HSE06 run on melt-quenched amorphous O-La (40 at.% La, balance O), Ni_{La}, site-to-site average (remark: this method missed its lab check; a learned potential made the glass; often inside a band) finished: vertical level above valence band (charge -1 to -2) = 4.79 eV, vertical level below conduction band (charge -1 to -2) = -0.03 eV
HSE06 run on melt-quenched amorphous O-Al (40 at.% Al, balance O), Si_{O}, site-to-site average (remark: this method missed its lab check; a learned potential made the glass) finished: vertical level above valence band (charge -1 to 0) = 3.30 eV, vertical level below conduction band (charge -1 to 0) = 2.16 eV, vertical level above valence band (charge -2 to -1) = 2.80 eV, vertical level below conduction band (charge -2 to -1) = 2.66 eV
HSE06 run on melt-quenched amorphous Si3N4, Ca_{Si}, site-to-site average (remark: this method missed its lab check in oxides; a learned potential made the glass) finished: vertical level above valence band (charge -1 to -2) = 2.08 eV, vertical level below conduction band (charge -1 to -2) = 2.10 eV
HSE06 run on amorphous Si2N2O, As on O's site, mean over sites (remark: this method missed its lab check in oxides; a learned potential made the glass) finished: vertical level above valence band (charge +1 to 0) = 3.54 eV, vertical level below conduction band (charge +1 to 0) = 1.14 eV, vertical level above valence band (charge 0 to +1) = 0.19 eV, vertical level below conduction band (charge 0 to +1) = 4.59 eV, vertical level above valence band (charge 0 to -1) = 3.14 eV, vertical level below conduction band (charge 0 to -1) = 1.54 eV
HSE06 run on melt-quenched amorphous O-Hf (33.3 at.% Hf, balance O), Ge_{Hf}, site-to-site average (remark: this method missed its lab check; a learned potential made the glass) finished: vertical level above valence band (charge -2 to -1) = 1.47 eV, vertical level below conduction band (charge -2 to -1) = 4.14 eV
HSE06 run on melt-quenched amorphous O-Si (33.3 at.% Si, balance O), C_{O}, site-to-site average (remark: this method missed its lab check; a learned potential made the glass; HSE06 spreads holes too much in silica) finished: vertical level above valence band (charge +2 to +1) = 3.09 eV, vertical level below conduction band (charge +2 to +1) = 4.40 eV, vertical level above valence band (charge +1 to 0) = 4.99 eV, vertical level below conduction band (charge +1 to 0) = 2.51 eV, vertical level above valence band (charge 0 to +1) = 0.16 eV, vertical level below conduction band (charge 0 to +1) = 7.34 eV
HSE06 run on amorphous ZrO2, Lu on Zr's site, mean over sites (remark: this method missed its lab check; a learned potential made the glass) finished: vertical level above valence band (charge 0 to -1) = 2.60 eV, vertical level below conduction band (charge 0 to -1) = 2.61 eV
HSE06 run on amorphous HfSiO4, Zr on Si's site, mean over sites (remark: this method missed its lab check; a learned potential made the glass) finished: vertical level above valence band (charge +1 to 0) = 2.54 eV, vertical level below conduction band (charge +1 to 0) = 3.41 eV
HSE06 run on melt-quenched amorphous O-Si-N (36.4 at.% Si and 18.2 at.% N, balance O), V_{O}, site-to-site average (remark: this method missed its lab check in oxides; a learned potential made the glass; HSE06 spreads holes too much in silica; only 3 of 6 sites gave a value; often inside a band) finished: vertical level above valence band (charge -1 to -2) = 6.21 eV, vertical level below conduction band (charge -1 to -2) = -0.85 eV
HSE06 run on melt-quenched amorphous O-Al-Hf (25 at.% Al and 12.5 at.% Hf, balance O), Co_{i}, site-to-site average (remark: this method missed its lab check; a learned potential made the glass; often inside a band) finished: vertical level above valence band (charge +2 to +3) = -0.38 eV, vertical level below conduction band (charge +2 to +3) = 6.21 eV